{"compound": "tetragonal Ca4In2N", "space_group": "I4_1/amd", "method": "r²SCAN", "states at the Fermi level per eV per atom of its element (Ca 3d)": 0.19, "states at the Fermi level per eV per atom of its element (In 5s)": 0.006, "states at the Fermi level per eV per atom of its element (In 5p)": 0.54, "states at the Fermi level per eV per atom of its element (N 2p)": 0.022}
{"compound": "monoclinic Sr2Pd2As", "space_group": "C2/m", "method": "r²SCAN+rVV10", "states at the Fermi level per eV per atom of its element (Sr 4d)": 0.34, "states at the Fermi level per eV per atom of its element (Pd 4d)": 0.24, "states at the Fermi level per eV per atom of its element (As 4s)": 0.030, "states at the Fermi level per eV per atom of its element (As 4p)": 0.47}
{"compound": "tetragonal HfCuSiP", "space_group": "P4/nmm", "method": "r²SCAN", "states at the Fermi level per eV per atom of its element (Hf 5d)": 0.25, "states at the Fermi level per eV per atom of its element (Cu 3d)": 0.037, "states at the Fermi level per eV per atom of its element (Si 3p)": 0.13, "states at the Fermi level per eV per atom of its element (P 3p)": 0.087}
{"compound": "Cs3Ce2ZrS6", "space_group": "C2/m", "method": "r²SCAN+rVV10", "states at the Fermi level per eV per atom of its element (Ce 5d)": 0.62, "states at the Fermi level per eV per atom of its element (Ce 4f)": 0.49, "states at the Fermi level per eV per atom of its element (Zr 4d)": 2.24, "states at the Fermi level per eV per atom of its element (S 3p)": 0.081}
{"compound": "monoclinic Co3IrSe8", "space_group": "C2/m", "method": "r²SCAN+rVV10", "states at the Fermi level per eV per atom of its element (Co 3d)": 0.64, "states at the Fermi level per eV per atom of its element (Ir 5d)": 0.83, "states at the Fermi level per eV per atom of its element (Se 4p)": 0.60}
{"compound": "tetragonal YNiPdGe2", "space_group": "I-4m2", "method": "r²SCAN", "states at the Fermi level per eV per atom of its element (Y 4d)": 0.72, "states at the Fermi level per eV per atom of its element (Ni 3d)": 0.90, "states at the Fermi level per eV per atom of its element (Pd 4d)": 0.34, "states at the Fermi level per eV per atom of its element (Ge 4s)": 0.042, "states at the Fermi level per eV per atom of its element (Ge 4p)": 0.34}
{"compound": "SrAlGe", "space_group": "P-6m2", "method": "r²SCAN", "states at the Fermi level per eV per atom of its element (Sr 4d)": 0.59, "states at the Fermi level per eV per atom of its element (Al 3p)": 0.28, "states at the Fermi level per eV per atom of its element (Ge 4s)": 0.032, "states at the Fermi level per eV per atom of its element (Ge 4p)": 0.17}
{"compound": "orthorhombic MgRuB4", "space_group": "Pbam", "method": "r²SCAN", "states at the Fermi level per eV per atom of its element (Ru 4d)": 1.02, "states at the Fermi level per eV per atom of its element (B 2p)": 0.15}
{"compound": "tetragonal AgRh2F11", "space_group": "I4/mcm", "method": "r²SCAN", "states at the Fermi level per eV per atom of its element (Ag 4d)": 0.82, "states at the Fermi level per eV per atom of its element (Rh 4d)": 1.70, "states at the Fermi level per eV per atom of its element (F 2p)": 0.27}
{"compound": "Ta6MoMn5", "space_group": "Cmmm", "method": "r²SCAN", "states at the Fermi level per eV per atom of its element (Ta 5d)": 0.15, "states at the Fermi level per eV per atom of its element (Mo 4d)": 0.63, "states at the Fermi level per eV per atom of its element (Mn 3d)": 0.60}
{"compound": "hexagonal Hf6NiBi2", "space_group": "P-62m", "method": "r²SCAN", "states at the Fermi level per eV per atom of its element (Hf 5d)": 0.70, "states at the Fermi level per eV per atom of its element (Ni 3d)": 0.42, "states at the Fermi level per eV per atom of its element (Bi 6s)": 0.005, "states at the Fermi level per eV per atom of its element (Bi 6p)": 0.048}
{"compound": "rhombohedral BaCa2Ag9", "space_group": "R-3m", "method": "r²SCAN", "states at the Fermi level per eV per atom of its element (Ba 5d)": 0.83, "states at the Fermi level per eV per atom of its element (Ca 3d)": 0.40, "states at the Fermi level per eV per atom of its element (Ag 4d)": 0.043}
{"compound": "tetragonal NiIr4ZnGa2", "space_group": "P4/mmm", "method": "r²SCAN", "states at the Fermi level per eV per atom of its element (Ni 3d)": 0.99, "states at the Fermi level per eV per atom of its element (Ir 5d)": 0.40, "states at the Fermi level per eV per atom of its element (Zn 3d)": 0.011, "states at the Fermi level per eV per atom of its element (Ga 4s)": 0.016, "states at the Fermi level per eV per atom of its element (Ga 4p)": 0.094}
{"compound": "IrPt5", "space_group": "Cmmm", "method": "r²SCAN", "states at the Fermi level per eV per atom of its element (Ir 5d)": 2.17, "states at the Fermi level per eV per atom of its element (Pt 5d)": 1.44}
{"compound": "PaHIBr", "space_group": "R3m", "method": "r²SCAN+rVV10", "states at the Fermi level per eV per atom of its element (Pa 6d)": 0.061, "states at the Fermi level per eV per atom of its element (Pa 5f)": 0.15, "states at the Fermi level per eV per atom of its element (H 1s)": 0.001, "states at the Fermi level per eV per atom of its element (I 5p)": 0.002, "states at the Fermi level per eV per atom of its element (Br 4p)": 0.001}
{"compound": "CeSbOS2", "space_group": "P21/m", "method": "r²SCAN+rVV10", "states at the Fermi level per eV per atom of its element (Ce 5d)": 0.047, "states at the Fermi level per eV per atom of its element (Ce 4f)": 2.94, "states at the Fermi level per eV per atom of its element (Sb 5s)": 0.012, "states at the Fermi level per eV per atom of its element (Sb 5p)": 0.18, "states at the Fermi level per eV per atom of its element (O 2p)": 0.033, "states at the Fermi level per eV per atom of its element (S 3p)": 0.032}
{"compound": "hexagonal LaGaSb2", "space_group": "P6/mmm", "method": "r²SCAN+rVV10", "states at the Fermi level per eV per atom of its element (La 5d)": 0.088, "states at the Fermi level per eV per atom of its element (La 4f)": 0.050, "states at the Fermi level per eV per atom of its element (Ga 4s)": 0.044, "states at the Fermi level per eV per atom of its element (Ga 4p)": 0.17, "states at the Fermi level per eV per atom of its element (Sb 5s)": 0.021, "states at the Fermi level per eV per atom of its element (Sb 5p)": 0.27}
{"compound": "monoclinic Sr2AgSn2", "space_group": "C2/m", "method": "r²SCAN", "states at the Fermi level per eV per atom of its element (Sr 4d)": 0.30, "states at the Fermi level per eV per atom of its element (Ag 4d)": 0.063, "states at the Fermi level per eV per atom of its element (Sn 5s)": 0.015, "states at the Fermi level per eV per atom of its element (Sn 5p)": 0.52}
{"compound": "monoclinic YIn2GeTe4", "space_group": "P2/m", "method": "r²SCAN+rVV10", "states at the Fermi level per eV per atom of its element (Y 4d)": 0.38, "states at the Fermi level per eV per atom of its element (In 5s)": 0.48, "states at the Fermi level per eV per atom of its element (In 5p)": 0.046, "states at the Fermi level per eV per atom of its element (Ge 4s)": 0.058, "states at the Fermi level per eV per atom of its element (Ge 4p)": 0.18, "states at the Fermi level per eV per atom of its element (Te 5s)": 0.021}
{"compound": "monoclinic MnPd4In", "space_group": "C2/m", "method": "r²SCAN", "states at the Fermi level per eV per atom of its element (Mn 3d)": 0.21, "states at the Fermi level per eV per atom of its element (Pd 4d)": 0.23, "states at the Fermi level per eV per atom of its element (In 5s)": 0.12, "states at the Fermi level per eV per atom of its element (In 5p)": 0.31}
{"compound": "triclinic NdFeGe2", "space_group": "P-1", "method": "r²SCAN", "states at the Fermi level per eV per atom of its element (Nd 5d)": 0.41, "states at the Fermi level per eV per atom of its element (Fe 3d)": 0.73, "states at the Fermi level per eV per atom of its element (Ge 4s)": 0.032, "states at the Fermi level per eV per atom of its element (Ge 4p)": 0.17}
{"compound": "La2Cu5Au5", "space_group": "Pmmm", "method": "r²SCAN", "states at the Fermi level per eV per atom of its element (La 5d)": 0.93, "states at the Fermi level per eV per atom of its element (La 4f)": 0.10, "states at the Fermi level per eV per atom of its element (Cu 3d)": 0.15, "states at the Fermi level per eV per atom of its element (Au 5d)": 0.086}
{"compound": "tetragonal V2Pd9Cu", "space_group": "P4/mmm", "method": "r²SCAN", "states at the Fermi level per eV per atom of its element (V 3d)": 1.84, "states at the Fermi level per eV per atom of its element (Pd 4d)": 0.77, "states at the Fermi level per eV per atom of its element (Cu 3d)": 0.32}
{"compound": "tetragonal LaIr2GeAs", "space_group": "P4/nmm", "method": "r²SCAN", "states at the Fermi level per eV per atom of its element (As 4p)": 0.19}
{"compound": "BaPdCuIn", "space_group": "R3m", "method": "r²SCAN", "states at the Fermi level per eV per atom of its element (Ba 5d)": 0.55, "states at the Fermi level per eV per atom of its element (Pd 4d)": 0.25, "states at the Fermi level per eV per atom of its element (Cu 3d)": 0.11, "states at the Fermi level per eV per atom of its element (In 5s)": 0.050, "states at the Fermi level per eV per atom of its element (In 5p)": 0.97}
{"compound": "tetragonal PdCu5Au4", "space_group": "P4/mmm", "method": "r²SCAN", "states at the Fermi level per eV per atom of its element (Pd 4d)": 0.21, "states at the Fermi level per eV per atom of its element (Cu 3d)": 0.10, "states at the Fermi level per eV per atom of its element (Au 5d)": 0.082}
{"compound": "orthorhombic TiPd2Au", "space_group": "Pmmn", "method": "r²SCAN", "states at the Fermi level per eV per atom of its element (Ti 3d)": 1.09, "states at the Fermi level per eV per atom of its element (Pd 4d)": 0.17, "states at the Fermi level per eV per atom of its element (Au 5d)": 0.097}
{"compound": "V2FePd", "space_group": "P4/mmm", "method": "r²SCAN", "states at the Fermi level per eV per atom of its element (V 3d)": 1.02, "states at the Fermi level per eV per atom of its element (Fe 3d)": 0.52, "states at the Fermi level per eV per atom of its element (Pd 4d)": 0.15}
{"compound": "tetragonal TaV2Mo3", "space_group": "P4/mmm", "method": "r²SCAN", "states at the Fermi level per eV per atom of its element (Ta 5d)": 0.39, "states at the Fermi level per eV per atom of its element (V 3d)": 0.62, "states at the Fermi level per eV per atom of its element (Mo 4d)": 0.53}
{"compound": "hexagonal EuGe3", "space_group": "P6_3/mmc", "method": "r²SCAN", "states at the Fermi level per eV per atom of its element (Eu 5d)": 0.28, "states at the Fermi level per eV per atom of its element (Eu 4f)": 0.43, "states at the Fermi level per eV per atom of its element (Ge 4s)": 0.058, "states at the Fermi level per eV per atom of its element (Ge 4p)": 0.28}
{"compound": "cubic Mg2NiIr", "space_group": "Fm-3m", "method": "r²SCAN", "states at the Fermi level per eV per atom of its element (Ni 3d)": 0.58, "states at the Fermi level per eV per atom of its element (Ir 5d)": 0.50}
{"compound": "ZrTaGa", "space_group": "Fmmm", "method": "r²SCAN", "states at the Fermi level per eV per atom of its element (Zr 4d)": 0.41, "states at the Fermi level per eV per atom of its element (Ta 5d)": 0.59, "states at the Fermi level per eV per atom of its element (Ga 4s)": 0.005, "states at the Fermi level per eV per atom of its element (Ga 4p)": 0.14}